First-principles data

Calculations on a W atom (in C5O5W; bonded to 5 C, and to 3 Ru of the surface) of the adsorbed product of the step W(CO)6 → W(CO)5* + CO* on bare Ru(0001) (coverage 0.99 per nm²) with RPBE ΔSCF on r2SCAN+rVV10 geometries (remark: its lab check passed, but had no case like this; its calibration, in a metal, may not carry over; the product may have lower forms; less sure for a transition metal in a compound) yield a binding energy of the W 4f7/2 photoemission line (zero at the Fermi level, calibrated using one measured line) of 31.15 eV. Calculations on a surface W atom (bonded to 2 O and 10 W, and to C of the adsorbate; 1.1 Å below the adsorbate-free surface's top heavy atom) beside the adsorbed product of the step InMe3 → InMe2* + Me* on W(110) slab with a p(2×1) array of O adatoms in threefold-coordinated hollows (½ monolayer) (coverage 0.88 per nm²) with r2SCAN ΔSCF on r2SCAN+rVV10 geometries (remark: its lab check passed, but had no case like this; the product may have lower forms) yield a binding energy of the W 4f7/2 photoemission line (zero at the Fermi level, calibrated using one measured line) of 31.87 eV, a W 4f7/2 chemical shift referenced to the substrate's own W 4f7/2 line of 0.48 eV, an initial-state W 4f7/2 chemical shift referenced to the substrate signal of 0.58 eV and a W 4f7/2 core-level shift from the substrate line (final-state part only) of -0.10 eV.